{"formula": "F4O2Rb2Te", "sg": "No. 87", "case": "(101) surface, 10.2 Å thick layer", "xc": "HSE06", "calculated band gap [eV]": 5.47}
{"formula": "Ga2GeSr2", "sg": "No. 12", "xc": "r2SCAN+D3(BJ)-ATM+SOC", "density of states within about 0.4 eV of the Fermi level [states/eV per atom]": 0.345}
{"formula": "Ag3P11", "sg": "No. 8", "case": "Sn at the P position (site 5 of 7), on 1 of 22 sublattice sites", "xc": "r2SCAN+rVV10", "remark": "doubtful: it includes the strain energy of another functional's geometry", "substitution energy [eV]": 0.73}
{"formula": "C6N6NaPtRb", "sg": "No. 149", "xc": "r2SCAN", "mean electron mass [m_e]": 3.05}